| crystal | symmetry | case | theory | remark | result |
|---|---|---|---|---|---|
| CoMnSc | Imma, no. 74 | [010], [001] shear strain component = +3.38% | DFT-r2SCAN | not the ground state | electronic density of states near the Fermi level (within about 0.2 eV) 0.798 states/eV per atom; near-EF spin polarization -22.75 %; highest spin magnetic moment among all atomic sites 1.881 μB |
| Ag5InO6P | P312, no. 149 | - | DFT (LDA) | - | average volume per atom 12.2 Å3/atom |
| lanthanum silver oxysulfide | P3m1, no. 156 | [1-100], [0001] shear strain component = +6.75% | DFT-HSE06 | - | computed Eg 0.82 eV |
| ZrTi2VSi8 | Pmm2 | - | DFT-r2SCAN | - | density 4.414 g cm⁻³; mean nearest-neighbour (NN) spacing 2.499 Å; unit-cell parameter a 3.537 Å; cell parameter along the b axis 3.583 Å; unit cell dimension c 13.73 Å; mean bond length between the V site and its 10 nearest neighbours 2.604 Å |